Calculated properties

When monoclinic AlScSi2O7 [C2] is calculated with DFT-PBE, the bulk modulus K is 166 GPa.